Calculated properties

formula  case  theory  remark  electronic energy of the singlet state with respect to the triplet state [eV]
gaseous Zr(OtBu)⁺  triplet, cation of: (tert-butoxo)zirconium  PBE0-D3(BJ)//ωB97X-D3(BJ)  the singlet is spin-contaminated, so the true gap is probably about twice this  0.23
gaseous RhBr(CO)  name: bromo(carbonyl)rhodium  PBE0-D3(BJ)//ωB97X-D3(BJ)  the singlet is spin-contaminated, so the true gap may differ much  0.20